{"compound": "AgBi2Se3Cl", "space_group": "P21/m", "method": "r2SCAN + SOC", "remark": "The undoped crystal's own electrons and holes change the coefficient by 10 μV/K or more up to 10¹⁸ per cm³ at 600 K and up to 10¹⁹ at 900 K, and the second set's often at heavier doping and lower temperature too. Those values hang on the gap, and on giving electrons and holes the same relaxation time. r2SCAN usually makes a gap too narrow. HSE06 gives these bands a gap of 0.81 eV", "Seebeck coefficient α at 300 K without doping [uV/K]": -58, "Seebeck coefficient α at 600 K without doping [uV/K]": 29}
{"compound": "GaAlSb2", "space_group": "P-4m2", "system": "Sb on Ga's site", "method": "HSE06", "remark": "further charges may be stable", "E_ZPL (hole capture, initial charge 0) [eV]": 0.71, "relaxation energy for hole capture in charge state 0 [eV]": 0.11, "average phonon energy ⟨ħω⟩ for hole trapping at a defect of charge 0 [meV]": 23, "vertical emission energy for radiative hole capture by the 0 state [eV]": 0.60, "emission bandwidth at 300 K for hole capture by a center of charge 0 [eV]": 0.18}
{"compound": "C14H20ClIrN2S", "space_group": "#2", "system": "193Ir Mössbauer parameters", "method": "r2SCAN+rVV10", "Ir quadrupole splitting [mm/s]": 5.77, "principal EFG component Vzz at the Ir site [×10²¹ V/m²]": 35.0, "electric field gradient asymmetry η at the iridium nucleus": 0.65}
{"compound": "Co4TaZn3", "space_group": "#139", "method": "r2SCAN + SOC", "MAE density [MJ/m³]": 0.59, "MAE [meV per magnetic atom]": 0.091}
{"compound": "Co4Si4Y3", "space_group": "#71", "method": "r2SCAN + SOC", "MAE density [MJ/m³]": 0.024, "MAE [meV per magnetic atom]": 0.013}
{"compound": "Ba5In4S7Te4", "space_group": "#44", "system": "free holes", "method": "HSE06 + SOC", "thermoelectric power at 600 K and a carrier density of 1e+18 cm⁻³ [uV/K]": 530, "thermoelectric power at 600 K and a carrier density of 1e+19 cm⁻³ [uV/K]": 332, "thermoelectric power at 600 K and a carrier density of 1e+20 cm⁻³ [uV/K]": 141, "thermoelectric power at 600 K and a carrier density of 1e+21 cm⁻³ [uV/K]": 36}
{"compound": "m-hafnium(IV) oxide", "system": "pair made of Ba at the Hf position and C at the O position", "method": "PBE0", "remark": "the host may rearrange around Ba_Hf–C_O(+6); Ba_Hf–C_O(+6) may not be converged; the host may rearrange around Ba_Hf(0); the host may rearrange around C_O(+6); C_O(+6) may not be converged", "E_bind (Ba_Hf^0 + C_O^6+ -> (Ba_Hf–C_O)^6+, positive means attraction) [eV]": 1.91}
{"compound": "NiPd6Zn", "space_group": "#123", "method": "r²SCAN", "ρλ along the worst axis [×10⁻¹⁶ Ω m²]": 8.92, "current spin polarisation P [%]": 35}
{"compound": "a-Al-Hf-La-O (cation ratio Al:Hf:La = 66:25:9)", "method": "r2SCAN+U with HSE06's shift", "remark": "a learned potential made the glass", "calculated Tauc-plot optical bandgap [eV]": 5.860, "refractive index at 633 nm": 1.831}
{"compound": "Cl4I3K8", "space_group": "#12", "method": "r2SCAN+rVV10", "volume per atom [A^3/atom]": 39}
{"compound": "AuHfRh2", "space_group": "#123", "system": "197Au Mössbauer parameters", "method": "r²SCAN", "Au quadrupole splitting [mm/s]": -0.85, "principal EFG component Vzz at the Au site [×10²¹ V/m²]": -7.97, "electric field gradient asymmetry η at the gold nucleus": 0.00}
{"compound": "Cs2IrO6Pd", "space_group": "#164", "method": "r²SCAN", "principal EFG component Vzz at the Ir site [×10²¹ V/m²]": -2.45, "electric field gradient asymmetry η at the iridium nucleus": 0.00}
{"compound": "V3Rh2Pd3", "space_group": "Immm", "method": "r2SCAN + SOC", "m_orb(Rh) for M ∥ [0.94 1 −0.06] [μ_B]": 0.003, "m_orb(Rh) for M ∥ [0.91 0.07 1] [μ_B]": 0.002}
{"compound": "AgPd2Pt", "space_group": "#65", "method": "r²SCAN", "lowest plasmon excitation energy [eV]": 23.90}
{"compound": "orthorhombic potassium cuprate(III) (110) on monoclinic Bi2Se3O10(110)", "method": "r2SCAN+rVV10 with HSE06 band edges", "remark": "this method missed its lab check", "ΔEc (KCuO2 relative to Bi2Se3O10) [eV]": -0.41}
{"compound": "CaFNSr", "space_group": "#160", "system": "F vacancy, under the most favorable growth conditions for the defect", "method": "r2SCAN with HSE06 band edges", "ΔHf (EF = E_VBM + Eg/2) [eV]": 0.30}